Calculated properties

1. overall deposition reaction WCl6(g) + 3 H2O(g) → W(s) + 3/2 O2(g) + 6 HCl(g): rev-vdW-DF2 (remark: this method missed its lab check, putting depositions too far uphill) electronic reaction energy 8.55 eV, reaction free energy with each gas at 1 bar (200 °C) 5.66 eV, reaction free energy with each gas at 1 bar (300 °C) 5.18 eV, reaction free energy with each gas at 1 bar (400 °C) 4.70 eV
2. reaction Co(iPr-dad)2* → Co(CH3CH(CH3)NCHCNCH(CH3)CH3)(iPr-dad)* + H* on Si-terminated CoSi2(111) precovered with 4.0 I per nm², 1.49 nm² cell, iPr-dad: 1,4-diisopropyl-1,4-diazabutadiene: harmonic transition-state theory on RPBE//rev-vdW-DF2 (remark: may be too fast, as any rise to the separated fragments isn't counted) log10 of the reaction probability per collision from the gas (300 °C, if the layer doesn't block it) -29.6
3. thermal ALD of Mo5Si3 on Si-terminated Mo5Si3(110) from MoI4, then SiH3N(CH3)2, doses: 10 Pa for 2 s then 100 Pa for 10 s, with 5 s purges: a mean-field microkinetic model on r²SCAN+rVV10//rev-vdW-DF2 (worse than guessing on published processes) (remark: this model missed its lab check; growth from the precursor alone may be false; some by-products' volatility is assumed; no growth of Mo5Si3; that may be false, as this functional puts deposition too far uphill) net Mo growth per cycle (100 °C) 0.00 atoms/nm², net Si growth per cycle (100 °C) 0.00 atoms/nm², net Mo growth per cycle (300 °C) 0.00 atoms/nm², net Si growth per cycle (300 °C) 0.00 atoms/nm², net Mo growth per cycle (400 °C) 0.010 atoms/nm², net Si growth per cycle (400 °C) 0.021 atoms/nm²
4. amorphous InZnO_x (In/Zn = 2/1), O atom (bonded to 3 In and 1 Zn at 1.93 to 2.23 Å), pristine, quenched model 6: r2SCAN (remark: such values missed their lab check; a learned potential made the glass) quadrupole coupling C_Q of ¹⁷O 1.90 MHz, field-gradient asymmetry η 0.84